First-principles data

La2ZnSb4 (space group P-4m2) / r2SCAN+rVV10 / quadrupole coupling size (Zn) 3.29 MHz / highest NQR line (Zn) 0.987 MHz
tetragonal FrHS (space group I4/m) / r2SCAN+rVV10 / quadrupole coupling size (S) 29.5 MHz / highest NQR line (S) 14.7 MHz
monoclinic AsKS4Yb (space group P21/m) / r2SCAN+rVV10 / quadrupole coupling size (As) 5.42 MHz / highest NQR line (As) 2.71 MHz
CaTiTeO6 (space group P312) / DFT-r2SCAN / quadrupole coupling size (Ti) 13.1 MHz / highest NQR line (Ti) 2.80 MHz / field gradient Vzz (Te) 1.40 ×10²¹ V/m² / field gradient's asymmetry (Te) 0.00 / field gradient Vzz (O) 9.15 ×10²¹ V/m² / field gradient's asymmetry (O) 0.30
orthorhombic GaMnZn6 (space group Amm2) / DFT-r2SCAN / quadrupole coupling size (Ga) 12.5 MHz / highest NQR line (Ga) 6.32 MHz
BaNiSn (space group P21/c) / DFT-r2SCAN / quadrupole coupling size (Ni) 10.9 MHz / highest NQR line (Ni) 6.06 MHz / field gradient Vzz (Sn) 16.1 ×10²¹ V/m² / field gradient's asymmetry (Sn) 0.95
orthorhombic CuHfPdZr (space group Amm2) / DFT-r2SCAN / quadrupole coupling size (Zr) 8.17 MHz / highest NQR line (Zr) 2.32 MHz / field gradient Vzz (Pd) 9.96 ×10²¹ V/m² / field gradient's asymmetry (Pd) 0.01 / quadrupole coupling size (Pd) 159 MHz / highest NQR line (Pd) 47.7 MHz
tetragonal CNi2RuZn (space group P4/mmm) / DFT-r2SCAN / quadrupole coupling size (Ru) 71.2 MHz / highest NQR line (Ru) 21.3 MHz / field gradient Vzz (Zn) 4.33 ×10²¹ V/m² / field gradient's asymmetry (Zn) 0.00 / quadrupole coupling size (Zn) 12.8 MHz / highest NQR line (Zn) 3.83 MHz